{"compound": "indium aluminum phosphide (In₅Al₂P₇)", "space_group": "R3m, rhombohedral", "method": "r²SCAN+D4+SOC", "remark": "doubtful: it includes the strain energy of another functional's geometry", "ΔHf [eV/atom]": -0.45}
{"compound": "niobium tungsten oxide (Nb₃WO₈)", "space_group": "Pm3̄m, cubic", "system": "uniaxial strain ∥ [111]: +2.4%", "method": "r²SCAN", "remark": "doubtful", "lowest zone-centre optic mode frequency (negative when imaginary) [cm⁻¹]": -194.2}
{"compound": "cesium vanadium fluoride (Cs₂VF₄)", "space_group": "I4/mmm, tetragonal", "method": "LDA+U", "net spin moment [μB/atom]": 0.00}
{"compound": "zircon-type lutetium(III) phosphate", "space_group": "I4₁/amd, tetragonal", "system": "uniaxial strain ∥ [001]: -3%", "method": "PET-OMat-S (machine-learned potential)", "strain energy Es [meV/atom]": 10.61, "uniaxial stress (+ tensile, − compressive) [GPa]": -10.08}
{"compound": "iron zinc germanide (Fe₆ZnGe)", "space_group": "P4/mmm, tetragonal", "method": "BEEF-vdW", "average volume per atom [A^3/atom]": 12.3}
{"compound": "NbAsP", "space_group": "C2/m, monoclinic", "system": "+2.4% shear, axes [001] and [010]", "method": "N12", "calculated bandgap [eV]": 0.00}
{"compound": "Al₂La₂SeS₃", "space_group": "Pm, monoclinic", "method": "r²SCAN", "remark": "doubtful: the cell and its end members may not have kept one structure", "energy of mixing ΔE_mix (reference states: LaAlSe₂ and LaAlS₂, both in space group Pmn21) [meV/atom]": 9.460}
{"compound": "Hf3ZrS5Te3", "space_group": "P3m1", "method": "rVV10", "elastic tensor component C33 [GPa]": 41.39, "elastic tensor component C44 [GPa]": 9.90, "Poisson's ratio νH in the Hill approximation": 0.246}
{"compound": "AlGa₄In₂AsSb₆", "space_group": "Cm, monoclinic", "method": "GGA-PBEsol", "modulus of rigidity (Hill average) [GPa]": 28.00, "Young's modulus E in the Hill approximation [GPa]": 70.90, "highest Γ-point phonon frequency of the simulation cell [cm⁻¹]": 309.9, "energy of mixing ΔE_mix (reference states: Ga₆AlAsSb₆ and In₆AlAsSb₆, both in space group Imm2) [meV/atom]": 5.505, "Poisson's ratio νH in the Hill approximation": 0.266, "Vickers hardness (empirical model) [GPa]": 4.228}
{"compound": "Ag₄S₃O₃", "space_group": "P1, triclinic", "system": "biaxial ε∥ = +1%, (100) plane", "method": "GGA-PBEsol", "remark": "doubtful: the gap is so narrow that the bands may be crossed or inverted", "calculated bandgap [eV]": 0.08}
{"compound": "Sc-Ru-Pt-Sn compound ScRuPtSn", "space_group": "I4̄m2, tetragonal", "method": "GGA-PBEsol", "ρ × λ (directional average) [10⁻¹⁶ Ω m²]": 15.74, "basal-plane ρλ [10⁻¹⁶ Ω m²]": 64.21, "c-axis resistivity–mean free path product [10⁻¹⁶ Ω m²]": 6.273, "Poisson's ratio νH in the Hill approximation": 0.298, "longitudinal sound velocity vl (polycrystalline) [km/s]": 5.028, "shear sound speed (polycrystalline) [km/s]": 2.697}
{"compound": "Sr-Mg-Au-Ag compound SrMgAuAg", "space_group": "R3m, rhombohedral", "method": "MACE-MPA-0 (machine-learned potential)", "lowest zone-centre optic mode frequency (negative when imaginary) [cm⁻¹]": 69.38}